With rev-vdW-DF2, we obtain for the Mo2N(001) slab (β phase, Mo/N termination) with MoP(PF3)3 adsorbed (remark: some starts fell apart, so it may be short-lived) a shortest bond from adsorbate Mo to surface N of 2.07 Å, a shortest bond from adsorbate Mo to surface Mo of 2.89 Å, a shortest bond from adsorbate P to surface Mo of 2.50 Å, a longest Mo-P bond length within the adsorbate of 2.65 Å and a longest F-P bond length within the adsorbate of 1.63 Å.